First-principles data

| Compound | Symmetry | Method | Result |
|---|---|---|---|
| SmPtIn | P-62m | PBE | theoretical density 11.13 g/cm³; energy above the convex hull of competing phases -84 meV per atom; DOS at E_F 0.87 per eV per atom |
| Cs2BaGe4 | #156 | r2SCAN | theoretical density 3.24 g/cm³; energy above the convex hull of competing phases 185 meV per atom; cohesive energy E_c 2.97 eV per atom |
| CsPaSe3 | #62 | r²SCAN+rVV10 | theoretical density 5.82 g/cm³; energy above the convex hull of competing phases 45 meV per atom; cohesive energy E_c 4.74 eV per atom |
| MnFeAs | #189 | r2SCAN | theoretical density 7.26 g/cm³; energy above the convex hull of competing phases 91 meV per atom; cohesive energy E_c 3.79 eV per atom; DOS at E_F 0.40 per eV per atom |